Calculated properties

At the HISS level, a Ga vacancy with added 2 H near the interface of Al2O3 on GaN(0001) (3.4 Å into the GaN from interface 1, the Ga face, (0001), of GaN against Al2O3) (remark: one site in one model; a metastable level in HSE06; includes a wider rearrangement of the stack; an unsure charge correction; the same calculation in HSE06 missed its lab check) shows a trap energy ET − EV for the +5/+4 transition, with respect to the GaN valence band of 0.72 eV.